H transfer from adsorbed Hacac to the Ru(0001) surface to form adsorbed acetylacetonate, Hacac: acetylacetone (enol), acac: acetylacetonate
functional: RPBE//rev-vdW-DF2
saddle-point energy with respect to the gaseous reactant: 0.82 eV

amorphous In-Ga-O with In:Ga = 3:1, O atom (bonded to 3 In and 1 Ga; 3.58 Å from the defect) at an O vacancy holding two H (charge +2; as one H on metal and a hydroxyl; the missing O was bonded to 1 In and 2 Ga; nearest metals Ga at 1.7 Å, Ga at 2.2 Å, In at 2.4 Å, In at 3.2 Å and Ga at 3.4 Å)
functional: LAK on r²SCAN geometries
remark: such values missed their lab check; a learned potential made the glass; includes a lasting rearrangement of the glass
¹⁷O quadrupole coupling constant (C_Q): 4.59 MHz

Cu₂O(100) with a bridging OH density of 5.6 nm⁻², as a model of the native oxide on Cu, reaction O-[C3H9Si]* + HfCl4 → O-HfCl3* + [C3H9Si]Cl at a full inhibitor layer of (dimethylamino)trimethylsilane (bound by SiMe3(NMe2) + H* → SiC3H9* + C2H7N; 2.8 per nm²), less one molecule per cell,, surface cell area 1.43 nm²
functional: r²SCAN+rVV10
transition-state Bader charge of the reacting O atom: -1.32 e
transition-state Bader charge of the reacting Si atom: 2.96 e
transition-state Bader charge of the reacting Hf atom: 2.52 e
transition-state Bader charge of the reacting Cl atom: -0.72 e

the gas-phase reaction PH2(SH) → PH + H2S
functional: ωB97M-V//PBE0-D3(BJ)
remark: not checked against measurements
heat of reaction at 298 K (ΔH, negative if exothermic): 227.6 kJ mol⁻¹
reaction free energy at 298 K and 1 bar: 187 kJ mol⁻¹
reaction free energy at 500 K and 1 bar: 160 kJ mol⁻¹
reaction free energy at 700 K and 1 bar: 132 kJ mol⁻¹